Within HSE06, InNi$_{2}$SbZr$_{2}$ (space group Pm) is found to have a theoretical minimum direct band gap of 0.35 eV, a theoretical electronic band gap E$_{g}$ with SOC included of 0.35 eV and a theoretical lowest direct bandgap including spin-orbit interaction of 0.35 eV.

potassium tetrafluoroargentate(II) (space group P2$_{1}$/c) was studied in HSE06, where its theoretical minimum direct band gap equals 3.48 eV.

Within r²SCAN, CsEuO$_{8}$S$_{2}$ (space group P$\bar{3}$) is found to have an electric field gradient V$_{zz}$ at Cs of 5.16 ×10²¹ V/m², a η$_{Q}$(Cs) of 0.00, a magnitude of the Cs quadrupole coupling constant of 0.428 MHz, a max. NQR freq. (Cs) of 0.092 MHz, an electric field gradient V$_{zz}$ at S of -2.75 ×10²¹ V/m² and a η$_{Q}$(S) of 0.00.

FeO$_{4}$Y (space group I4$_{1}$/amd) was studied in r2SCAN+U, where its theoretical minimum direct band gap equals 0.72 eV.